DFT results

When Sc2GaAlO6 [Cm] is calculated with DFT-PBE, the ΔH_f is -2.92 eV/atom.